Calculated properties

Task: estimate the r²SCAN result for YPdCu4 (F-43m).
Answer: average volume of yttrium atoms by Bader partitioning 13.7 Å^3, average volume of palladium atoms by Bader partitioning 19.5 Å^3 and average volume of copper atoms by Bader partitioning 13.3 Å^3

Q: What does r²SCAN give for Zr4AlC2Sb (P-6m2)?
A: The cell volume per atom is 17.7 Å³ per atom.